According to LAK on r2SCAN geometries, an O atom (bonded to 2 In, 1 Ga and 1 Zn at 1.89 to 2.27 Å) in InGaZnO₄ with an amorphous structure (defect-free, melt-quenched sample 7) (remark: such values missed their lab check; a learned potential made the glass) has a C_Q (e²qQ/h) of ¹⁷O of -1.56 MHz.